Co4Ni4AsP3 [I4mm] | vdW-DF2 | alloy formation enthalpy from the P4/nmm parent compounds CoNiP and CoNiAs: 8.013 meV per atom
orthorhombic Co2Ni2AsP [Imma] | MACE-MPA-0 (machine-learned potential) (remark: doubtful: the cell and its end members may not have kept one structure) | alloy formation enthalpy from the P4/nmm parent compounds CoNiP and CoNiAs: 6.644 meV per atom